Simulation summary

ordered PbSe0.5Te0.5 [P4/nmm], (101)-oriented surface, slab thickness = 8.4 Å by TASK => ionization potential 4.43 eV
LaIrSn [P-62m], (10-10)-oriented surface, slab thickness = 6.4 Å by DFT-r2SCAN => work function 2.42 eV
Cd2ZnSe3 [Cmc21], (110)-oriented surface, slab thickness = 4.1 Å by MACE-MPA-0 (machine-learned potential) => surface energy 0.20 J/m²
FeCuO3 [R-3], (0001)-oriented surface, slab thickness = 4.5 Å by PET-OMat-S+D3(BJ) (machine-learned potential) (remark: not the ground state) => surface energy 1.04 J/m²
Hf3VC2As2 [P3m1], neutral missing Hf atom (Va_Hf) (site 1 of 3), calculated in a cell of 32 atoms by DFT-r2SCAN => density of states within about 0.4 eV of the Fermi level 0.462 states/eV per atom
Pd2AuIn [P4/mmm], neutral interstitial H atom (H_i), 32-atom supercell, referenced to the pure elements by DFT-HSE06 (remark: doubtful: it includes the strain energy of another functional's geometry) => defect formation energy 0.22 eV
SrRh2O6 [P-31m], (11-20)-oriented surface, slab thickness = 10.4 Å by DFT-r2SCAN => ionization potential 5.82 eV
WSeS [Cm] by B3PW91 (remark: doubtful: it includes the strain energy of another functional's geometry) => energy of mixing from WS2 and WSe2 in the R3m structure -0.921 meV/atom
IrCo2Al4 [R-3m] by DFT-r2SCAN => volume 13.4 Å³ per atom
Li2PbF6 [P-31m], (11-20)-oriented surface, slab thickness = 7.6 Å by DFT-PBEsol => theoretical smallest direct gap 0.514 eV
Mg2CdZn3S6 [Cm] by r2SCAN0 => theoretical widest gap near the Fermi level 4.353 eV, theoretical gap between filled and empty levels 4.353 eV
Ta2BSe2, Te dopant on a Se site (TeSe) in a sheet, 1 of 14 replaced by r2SCAN+D3(BJ)-ATM => density of states within about 0.4 eV of the Fermi level 0.319 states/eV per atom
NbPd4 [I4/m], (100)-oriented surface, slab thickness = 6.2 Å by DFT-PBEsol => work function 4.61 eV
Ta8Rh [I4/mmm] by PBEsol+DMFT => largest lasting moment of a d shell in the paramagnet 0.000 μB, largest instantaneous moment of a d shell 1.264 μB, mass enhancement of the quasiparticles 1.006
IrRh5Pt4 [P4/mmm], Ag substituting for Rh (site 2 of 3), 20% Ag by DFT-HSE06 => density of states within about 0.4 eV of the Fermi level 0.792 states/eV per atom
Cu2ZnGeTe4 [I-42m], Pd substituting for Cu, 1 in 10 by DFT (LDA) (remark: doubtful: it includes the strain energy of another functional's geometry) => substitution energy 0.11 eV